Calculated properties

At the MS2 level, orthorhombic PbCo5 (Cmmm, No. 65) shows a density of electronic states g(E) within roughly 0.2 eV on either side of the Fermi level of 0.708 states/eV per atom, a spin polarization near E_F of -41.77 % and a max. atomic spin moment m_s of 1.657 Bohr magnetons.

At the r2SCAN+rVV10+SOC level, tetragonal Ga5CoU (P4/mmm, No. 123) (+0.5% (001) biaxial strain) shows a density of electronic states g(E) within roughly 0.2 eV on either side of the Fermi level of 0.639 states/eV per atom, an elastic strain energy of 0.603 meV/atom and a mean in-plane stress (negative in compression) of 1.132 GPa.